Simulation summary

[r2SCAN+rVV10] clean W(110) surface, reaction HfCl4 → HfCl3* + Cl* at a full inhibitor layer of isopropanol (bound by iPrOH → C3H7O* + ½ H2; 4.0 per nm²), less one molecule per cell,, 1.48 nm² surface unit cell (remark: an unconfirmed saddle): reacting Hf···Cl separation at the transition state = 2.89 Å, reacting Cl···W separation at the transition state = 2.82 Å
[r2SCAN+rVV10] clean Ru(0001) surface, reaction HfCl4 → HfCl3* + Cl* at a full inhibitor layer of (dimethylamino)trimethylsilane (bound by SiMe3(NMe2) → SiC5H14N* + ½ H2; 1.9 per nm²), less one molecule per cell,, 1.57 nm² surface unit cell: reacting Hf···Cl separation at the transition state = 3.27 Å, reacting Hf···Ru separation at the transition state = 2.48 Å, reacting Cl···Ru separation at the transition state = 2.51 Å